Calculated properties

Task: estimate the DD-PBE0 on HSE06 geometries result for Al-site Si in AlN (charge 0, spin 1/2, about Cs symmetry, nucleus: Al with 4 N at 1.87 to 1.90 Å, 3.13 Å from the atom with the most spin, mean of 2 alike) (remark: this charge is never the stable one; the isotropic part lacks core polarization).
Answer: ²⁷Al isotropic hyperfine coupling constant 26.4 MHz and ²⁷Al dipolar hyperfine coupling b (A_∥ = a_iso + 2b) 1.54 MHz

Task: estimate the DD-PBE0 on HSE06 geometries result for Sn on Al's site in alpha-Al2O3 (space group R-3c) (charge 0, spin 1/2, about C3 symmetry, nucleus: Al with 6 O at 1.85 to 2.01 Å, 4.94 Å from the atom with the most spin, mean of 3 alike) (remark: this charge is never the stable one; the isotropic part lacks core polarization).
Answer: ²⁷Al isotropic hyperfine coupling constant 3.46 MHz and ²⁷Al dipolar hyperfine coupling b (A_∥ = a_iso + 2b) 0.23 MHz